Calculated properties

r2SCAN meta-GGA gives Ni5Pt (P4/mmm, #123) a magnetization of 0.69 T and a spin polarization at the Fermi level of -75 %. r2SCAN meta-GGA predicts that Rb2KNpO4 (C2/m) has a magnetization of 0.16 T. r2SCAN meta-GGA predicts that Li4U3TiS8 (R-3m, #166) has a magnetization of 0.36 T and a spin polarization at the Fermi level of 100 %. r2SCAN+U predicts that GaAlV2O6 (R3, #146) has a magnetization of 0.48 T. r2SCAN meta-GGA predicts that Zr3Co8Zn (R3m, #160) has a magnetization of 0.67 T and a spin polarization at the Fermi level of -49 %. r2SCAN meta-GGA gives Cu3MnSe2S2 (C2) a magnetization of 0.15 T and a spin polarization at the Fermi level of 76 %. r2SCAN meta-GGA predicts that RbCrS2 (R-3m, #166) has a magnetization of 0.40 T. r2SCAN+rVV10 predicts that PdV4Te8 (R-3m) has a magnetization of 0.049 T and a spin polarization at the Fermi level of 4 %. r2SCAN meta-GGA gives inverse Heusler Fe2MnGa a magnetization of 1.90 T and a spin polarization at the Fermi level of 5 %. r2SCAN meta-GGA gives TiMnAl (Amm2, #38) a magnetization of 0.16 T and a spin polarization at the Fermi level of 5 %. r2SCAN+rVV10 predicts that Na2PbPuCl8 (P2/m, #10) has a magnetization of 0.14 T. r2SCAN meta-GGA predicts that Nb3MnRu4 (Pmmm, #47) has a magnetization of 0.013 T and a spin polarization at the Fermi level of 12 %. r2SCAN meta-GGA predicts that Sr2ScIrO6 (C2/m) has a magnetization of 0.18 T and a spin polarization at the Fermi level of -100 %. r2SCAN+rVV10 gives C20H34N2NiO4P2S4 (P-1) a magnetization of 0.035 T. r2SCAN+U predicts that NaNpO2(OH)2 (P2_12_12_1, #19) has a magnetization of 0.26 T. r2SCAN+U predicts that K3Ca2PuO6 (C2/m, #12) has a magnetization of 0.18 T. r2SCAN+rVV10 predicts that BaBi2US6 (R-3, #148) has a magnetization of 0.074 T. r2SCAN+U gives Ag2CuP4O12 (C2/c, #15) a magnetization of 0.048 T. r2SCAN meta-GGA gives MgMnPt6 (P4/mmm, #123) a magnetization of 0.42 T and a spin polarization at the Fermi level of 8 %. r2SCAN+U predicts that MgVF5 (P21/c) has a magnetization of 0.28 T. r2SCAN+U gives RbCeIn2I6 (R3, #146) a magnetization of 0.023 T. r2SCAN+rVV10 predicts that Rb2YPuSe4 (P2/m, #10) has a magnetization of 0.24 T. r2SCAN meta-GGA gives Ba4Ag2In (R-3m) a magnetization of 0.016 T and a spin polarization at the Fermi level of -11 %. r2SCAN meta-GGA gives BaAlV2O8 (P-3m1, #164) a magnetization of 0.065 T and a spin polarization at the Fermi level of -99 %.